DFT results

the gas-phase reaction YCl3(NCMe) → YCl3 + MeCN (NCMe: acetonitrile) was studied in a collision-limit estimate on ωB97M-V//PBE0-D3(BJ) (remark: not checked against measurements), where its log10 of an upper bound on the high-pressure rate constant in s⁻¹ at 200 °C equals 2.4, its log10 of an upper bound on the high-pressure rate constant in s⁻¹ at 300 °C equals 4.9 and its log10 of an upper bound on the high-pressure rate constant in s⁻¹ at 400 °C equals 6.6. Within a collision-limit estimate on PBE0-D3(BJ), the gas-phase reaction [V(OMe)4]2 → 2 V(OMe)4 (remark: not checked against measurements; a ground state's spin is unsure) is found to have a log10 of an upper bound on the high-pressure rate constant in s⁻¹ at 200 °C of 10.9 and a log10 of an upper bound on the high-pressure rate constant in s⁻¹ at 300 °C of 12.5. Within a collision-limit estimate on CCSD(T)//PBE0-D3(BJ), the gas-phase reaction ZrI(NMe2)3 → ZrI(NMe2)2 + NMe2 (remark: not checked against measurements) is found to have a log10 of an upper bound on the high-pressure rate constant in s⁻¹ at 200 °C of -22.6, a log10 of an upper bound on the high-pressure rate constant in s⁻¹ at 300 °C of -15.1 and a log10 of an upper bound on the high-pressure rate constant in s⁻¹ at 400 °C of -9.9. the gas-phase reaction Ti(SiH3)(OMe)3 → Ti(SiH3)(OMe)2 + OMe was studied in a collision-limit estimate on r2SCAN-D4//PBE0-D3(BJ) (remark: not checked against measurements), where its log10 of an upper bound on the high-pressure rate constant in s⁻¹ at 200 °C equals -27.5, its log10 of an upper bound on the high-pressure rate constant in s⁻¹ at 300 °C equals -19.2 and its log10 of an upper bound on the high-pressure rate constant in s⁻¹ at 400 °C equals -13.3. Within a collision-limit estimate on r2SCAN-D4//PBE0-D3(BJ), the gas-phase reaction InMe3(NH3) → InMe3 + NH3 (remark: not checked against measurements) is found to have a log10 of an upper bound on the high-pressure rate constant in s⁻¹ at 200 °C of 9.9, a log10 of an upper bound on the high-pressure rate constant in s⁻¹ at 300 °C of 11.1 and a log10 of an upper bound on the high-pressure rate constant in s⁻¹ at 400 °C of 11.9. Within a collision-limit estimate on PBE0-D3(BJ), the gas-phase reaction Al(NMe2)(OH)2 → Al(NMe2)(OH) + OH (remark: not checked against measurements) is found to have a log10 of an upper bound on the high-pressure rate constant in s⁻¹ at 200 °C of -38.3, a log10 of an upper bound on the high-pressure rate constant in s⁻¹ at 300 °C of -28.5 and a log10 of an upper bound on the high-pressure rate constant in s⁻¹ at 400 °C of -21.6. Within a collision-limit estimate on CCSD(T)//PBE0-D3(BJ), the gas-phase reaction [Ag(NH2)]2 → 2 Ag(NH2) (remark: not checked against measurements) is found to have a log10 of an upper bound on the high-pressure rate constant in s⁻¹ at 200 °C of -2.6, a log10 of an upper bound on the high-pressure rate constant in s⁻¹ at 300 °C of 1.0 and a log10 of an upper bound on the high-pressure rate constant in s⁻¹ at 400 °C of 3.5. Within a collision-limit estimate on r2SCAN-D4//PBE0-D3(BJ), the gas-phase reaction BMe3 → BMe2 + Me (remark: not checked against measurements) is found to have a log10 of an upper bound on the high-pressure rate constant in s⁻¹ at 200 °C of -25.3, a log10 of an upper bound on the high-pressure rate constant in s⁻¹ at 300 °C of -17.6 and a log10 of an upper bound on the high-pressure rate constant in s⁻¹ at 400 °C of -12.1. the gas-phase reaction MoCp(CO)2(NO) → MoCp(CO)(NO) + CO was studied in a collision-limit estimate on PBE0-D3(BJ) (remark: not checked against measurements; a ground state's spin is unsure), where its log10 of an upper bound on the high-pressure rate constant in s⁻¹ at 200 °C equals -7.0, its log10 of an upper bound on the high-pressure rate constant in s⁻¹ at 300 °C equals -2.6 and its log10 of an upper bound on the high-pressure rate constant in s⁻¹ at 400 °C equals 0.5. the gas-phase reaction IrH(PF3)4 → IrH(PF3)3 + PF3 was studied in a collision-limit estimate on ωB97M-V//PBE0-D3(BJ) (remark: not checked against measurements), where its log10 of an upper bound on the high-pressure rate constant in s⁻¹ at 200 °C equals 1.8, its log10 of an upper bound on the high-pressure rate constant in s⁻¹ at 300 °C equals 5.1 and its log10 of an upper bound on the high-pressure rate constant in s⁻¹ at 400 °C equals 7.4. the gas-phase reaction ZnH(SiMe3) → ZnH + SiMe3 was studied in a collision-limit estimate on r2SCAN-D4//PBE0-D3(BJ) (remark: not checked against measurements), where its log10 of an upper bound on the high-pressure rate constant in s⁻¹ at 200 °C equals -10.9, its log10 of an upper bound on the high-pressure rate constant in s⁻¹ at 300 °C equals -6.0 and its log10 of an upper bound on the high-pressure rate constant in s⁻¹ at 400 °C equals -2.5. the gas-phase reaction [GaH2(SH)]2 → 2 GaH2(SH) was studied in a collision-limit estimate on PBE0-D3(BJ) (remark: not checked against measurements), where its log10 of an upper bound on the high-pressure rate constant in s⁻¹ at 200 °C equals 4.7, its log10 of an upper bound on the high-pressure rate constant in s⁻¹ at 300 °C equals 7.1 and its log10 of an upper bound on the high-pressure rate constant in s⁻¹ at 400 °C equals 8.8. Within a collision-limit estimate on ωB97M-V//PBE0-D3(BJ), the gas-phase reaction AlH2Me → AlH2 + Me (remark: not checked against measurements) is found to have a log10 of an upper bound on the high-pressure rate constant in s⁻¹ at 200 °C of -21.3, a log10 of an upper bound on the high-pressure rate constant in s⁻¹ at 300 °C of -14.5 and a log10 of an upper bound on the high-pressure rate constant in s⁻¹ at 400 °C of -9.7. Within a collision-limit estimate on r2SCAN-D4//PBE0-D3(BJ), the gas-phase reaction Pd(iPrCp)2 → Pd(iPrCp) + iPrCp (remark: not checked against measurements; a ground state's spin is unsure) is found to have a log10 of an upper bound on the high-pressure rate constant in s⁻¹ at 200 °C of -7.8, a log10 of an upper bound on the high-pressure rate constant in s⁻¹ at 300 °C of -2.8 and a log10 of an upper bound on the high-pressure rate constant in s⁻¹ at 400 °C of 0.8. Within a collision-limit estimate on ωB97M-V//PBE0-D3(BJ), the gas-phase reaction SnH3(CF3) → SnH3 + CF3 (remark: not checked against measurements) is found to have a log10 of an upper bound on the high-pressure rate constant in s⁻¹ at 200 °C of -12.7, a log10 of an upper bound on the high-pressure rate constant in s⁻¹ at 300 °C of -7.3 and a log10 of an upper bound on the high-pressure rate constant in s⁻¹ at 400 °C of -3.6. the gas-phase reaction [CuMe]2 → 2 CuMe was studied in a collision-limit estimate on CCSD(T)//PBE0-D3(BJ) (remark: not checked against measurements), where its log10 of an upper bound on the high-pressure rate constant in s⁻¹ at 200 °C equals 0.9, its log10 of an upper bound on the high-pressure rate constant in s⁻¹ at 300 °C equals 3.5 and its log10 of an upper bound on the high-pressure rate constant in s⁻¹ at 400 °C equals 5.3.